DFT results

PtZr (Pm-3m) was studied in rev-vdW-DF2, where its DOS within ~0.2 eV of E$_{F}$ equals 1.038 states/eV per atom and its mean carrier speed at the Fermi energy equals 5.507 10⁵ m/s.
Within DFT (r2SCAN), Zr$_{4}$AuIn$_{3}$ (P4/mmm, no. 123) is found to have a compression modulus of 107 GPa.
Mo$_{2}$PtCo$_{5}$ (Amm2, no. 38) was studied in DFT (LDA) (remark: doubtful: it includes the strain energy of another functional's geometry), where its E$_{f}$ equals -0.14 eV per atom.
Within DFT (PBEsol), Zr$_{2}$TiPd$_{2}$Ni$_{2}$As$_{4}$ (Pm, no. 6) is found to have an E$_{f}$ of -0.84 eV per atom.